Computed values

| crystal | space group | theory | remark | result |
|---|---|---|---|---|
| LiF(100) grown on AcOCl(001) | - | r2SCAN+rVV10 with HSE06 band edges | - | valence offset (film less substrate) -2.34 eV; conduction offset (film less substrate) 3.81 eV |
| Fm-3m TaC(100) on F-43m BeSe(100) | - | r2SCAN+rVV10 | this method failed a lab check: work of separation | work of separation 1.28 J/m² |
| AgNbO3/SrHf0.25Sn0.75O3 on GdScO3(001) | - | a dielectric-dependent hybrid+SOC | - | hole barrier from the first layer into the second 1.45 eV; theoretical first layer's gap 2.27 eV; theoretical second layer's gap 5.60 eV |
| TaS$_2$ contact to ML SnO | - | r2SCAN+rVV10 with HSE06 band edges | this method failed a lab check: a barrier's change between two contacts, against spectra | electron barrier 3.27 eV; hole barrier 0.719 eV |
| Pnma SrSnO3(010) on I4/mcm Ba3TiS5(001) | - | r2SCAN+rVV10 with HSE06 band edges | - | valence offset (film less substrate) -2.79 eV; conduction offset (film less substrate) -1.42 eV |
| Ti$_3$Si | Pnma | r2SCAN | - | largest atomic moment 0.48 μB; magnetisation 0.00 T; size of the spin polarisation at Fermi level 0.00 %; lead of parallel spins over the best other order -7 meV per magnetic atom |
| ScNbO$_4$(11-1) on monoclinic ZrO$_2$(11-1) | - | r2SCAN+rVV10 | - | work of separation 1.97 J/m²; shortest distance across 2.02 Å; interface dipole 0.397 eV |
| TiN(100) on Nb$_3$Te$_4$(10-10) | - | r2SCAN+rVV10 | - | shortest distance across 2.17 Å |